With HSE06, we obtain for Ge2SnSSe2 (C2) (C2 order with 56% unlike pairs) (remark: doubtful: it includes the strain energy of another functional's geometry) an energy difference ΔE with respect to the Imm2 ordered configuration of -6.205 meV/atom.

With HSE06, we obtain for Li2GeTe3 (Cc) (remark: doubtful: it includes the strain energy of another functional's geometry) an energy difference ΔE with respect to the Imm2 ordered configuration of 15.00 meV/atom.

Calculations on CsBH2F2 (P1) with rSCAN (remark: doubtful: it includes the strain energy of another functional's geometry) yield an energy difference ΔE with respect to the Imm2 ordered configuration of -22.44 meV/atom.

Calculations on Li3Y3Pd2PtSi3 (Cc) with LC-ωPBE (remark: doubtful: it includes the strain energy of another functional's geometry) yield an energy difference ΔE with respect to the Imm2 ordered configuration of 0.074 meV/atom.

Calculations on SbAs (C2/c) with TM (remark: doubtful: it includes the strain energy of another functional's geometry) yield an energy difference ΔE with respect to the Imm2 ordered configuration of 30.33 meV/atom.

With HSE06, we obtain for Hg3S2Te (Cm) (remark: doubtful: it includes the strain energy of another functional's geometry) an energy difference ΔE with respect to the Imm2 ordered configuration of 0.004 meV/atom.